{"formula": "ZrPtS2Se2", "case": "sheet, +4.5% uniaxial strain along a shortest lattice vector, other dimensions held", "xc": "MS2", "electron effective mass [mₑ]": 0.43}